DFT results

- amorphous Ga-Zn oxide (Ga:Zn = 5:1), Zn atom (neighbours O at 1.93, 2.00, 2.03 and 2.07 Å; nearest metal Ga at 2.83 Å), defect-free, quenched sample 4: LAK ΔSCF on r²SCAN geometries (remark: not checked against measurements; a learned potential made the glass) Zn 2p binding energy relative to the average for zinc in the defect-free film 0.10 eV
- amorphous indium gallium zinc oxide with an atomic ratio of In:Ga:Zn = 1:1:4, Zn atom (with a share of the trapped electrons; neighbours O at 1.93, 2.07 and 2.08 Å; nearest metal Zn at 2.59 Å; 1.62 Å from the defect) at an O vacancy (charge 0; the missing O was bonded to 4 Zn; nearest metals Zn at 1.6 Å, Zn at 1.7 Å, Zn at 1.8 Å, Zn at 1.8 Å and Ga at 3.5 Å): HSE06 ΔSCF on r²SCAN geometries (remark: not checked against measurements; a learned potential made the glass) Zn 2p binding energy relative to the average for zinc in the defect-free film 0.54 eV
- amorphous gallium-zinc oxide (2:1 Ga:Zn), Zn atom (neighbours O at 1.91, 1.97, 2.01 and 2.12 Å; nearest metal Ga at 3.08 Å), quenched, defect-free, sample ID 5: HSE06 ΔSCF on r²SCAN geometries (remark: not checked against measurements; a learned potential made the glass) Zn 2p binding energy relative to the average for zinc in the defect-free film -0.18 eV
- amorphous In-Ga-Zn oxide (In:Ga:Zn = 1:3:6), Zn atom (with a share of the trapped electrons; neighbours O at 1.94, 1.96 and 2.09 Å; nearest metal Ga at 2.43 Å; 4.21 Å from the defect) at interstitial H (charge -1; as a hydroxyl; nearest metals Ga at 2.5 Å, Zn at 2.5 Å, In at 3.0 Å, In at 3.0 Å and Ga at 3.0 Å): r²SCAN ΔSCF (remark: not checked against measurements; a learned potential made the glass; it may ionize in a larger cell; metals trap two of the electrons, and in HSE06 such forms are almost never as stable as charge +1; without the cell's charged background, about 0.2 eV higher per unit of positive charge) Zn 2p binding energy relative to the average for zinc in the defect-free film -0.46 eV
- amorphous gallium-zinc oxide (1:1 Ga:Zn), Zn atom (neighbours O at 1.96, 1.99 and 2.10 Å; H at 1.57 Å; nearest metal Zn at 2.59 Å; 1.57 Å from the defect) at interstitial H (charge -1; as H on metal; nearest metals Zn at 1.6 Å, Zn at 2.0 Å, Zn at 3.2 Å, Ga at 3.2 Å and Zn at 3.5 Å): HSE06 ΔSCF on r²SCAN geometries (remark: not checked against measurements; a learned potential made the glass; usually not the lowest form at this charge; without the cell's charged background, about 0.2 eV higher per unit of positive charge) Zn 2p binding energy relative to the average for zinc in the defect-free film -0.18 eV
- amorphous indium-zinc oxide (1:5 In:Zn), Zn atom (neighbours O at 1.89 and 1.98 Å; H at 1.66 and 1.80 Å; nearest metal Zn at 2.72 Å; 1.66 Å from the defect) at an O vacancy holding two H (charge 0; as two H on metals; the missing O was bonded to 4 Zn; nearest metals Zn at 1.7 Å, Zn at 2.0 Å, Zn at 2.1 Å, Zn at 2.6 Å and In at 3.1 Å): HSE06 ΔSCF on r²SCAN geometries (remark: not checked against measurements; a learned potential made the glass) Zn 2p binding energy relative to the average for zinc in the defect-free film 0.61 eV
- amorphous indium-zinc oxide (2:1 In:Zn), nearest metal to an H on metal at interstitial H (charge -1): HSE06 ΔSCF on r²SCAN geometries (remark: not checked against measurements; a learned potential made the glass; without the cell's charged background, about 0.2 eV higher per unit of positive charge; some sites may ionize in a larger cell; some sites include a lasting rearrangement of the glass; most sites probably have a lower form) mean shift in Zn 2p core-electron binding energy (ΔCEBE) across 16 sites where the atom is zinc, measured from that element's average in the defect-free film 0.04 eV, minimum Zn 2p core-level binding-energy shift over 16 Zn sites (relative to the Zn mean in the defect-free film) -0.46 eV, E_b(Zn 2p, highest of 16 Zn sites) − E_b(Zn 2p, defect-free film mean) 0.44 eV, mean core-level binding-energy shift ΔE_B of Zn 2p (11 sites bonded to 3 O and 1 H, zero at the Zn average of the defect-free film) 0.10 eV, mean core-level binding-energy shift ΔE_B of Zn 2p (4 sites bonded to 4 O and 1 H, zero at the Zn average of the defect-free film) -0.04 eV
- amorphous Ga-Zn oxide (Ga:Zn = 1:2), Zn atom (with a share of the trapped electrons; neighbours O at 1.96 and 1.96 Å; nearest metal Zn at 2.37 Å; 4.57 Å from the defect) at interstitial H (charge -1; as a hydroxyl; nearest metals Zn at 2.4 Å, Zn at 2.4 Å, Ga at 2.5 Å, Zn at 2.9 Å and Zn at 3.1 Å): r²SCAN ΔSCF (remark: not checked against measurements; a learned potential made the glass; metals trap two of the electrons, and in HSE06 such forms are almost never as stable as charge +1; includes a lasting rearrangement of the glass; without the cell's charged background, about 0.2 eV higher per unit of positive charge) Zn 2p binding energy relative to the average for zinc in the defect-free film 0.56 eV
- amorphous indium gallium zinc oxide with an atomic ratio of In:Ga:Zn = 1:4:1, Zn atom (neighbours O at 1.92, 1.96 and 2.05 Å; H at 1.83 Å; nearest metal Ga at 2.61 Å; 1.83 Å from the defect) at an O vacancy holding one H (charge -1; as H on metal; the missing O was bonded to 1 In, 1 Ga and 2 Zn; nearest metals Zn at 1.9 Å, Zn at 2.0 Å, Ga at 2.2 Å, In at 2.2 Å and Ga at 3.4 Å): LAK ΔSCF on r²SCAN geometries (remark: not checked against measurements; a learned potential made the glass; metals trap two of the electrons, and in HSE06 such forms are almost never as stable as charge +1; includes a lasting rearrangement of the glass; without the cell's charged background, about 0.2 eV higher per unit of positive charge) Zn 2p binding energy relative to the average for zinc in the defect-free film 0.23 eV